DFT results

non-crystalline GeO2, reaction Ge-O + HBr → Ge-Br + H-O of one molecule with one Ge-O bond, scission of a representative 1.75 Å bond, with 4 O around the attacked germanium and 2 Ge subtending 135° at the leaving oxygen | PBE0-D3(BJ) on r²SCAN+rVV10 geometries (remark: a learned potential made the glass; the highest of 2 saddles; the attacked bond doesn't fully break) | theoretical transition-state band gap at Γ: 5.27 eV